Computed values

PBEsol+D3(BJ) gives Al1 Ga1 S1 Se2 [Cm] a V/N of 20.8 Å³ per atom.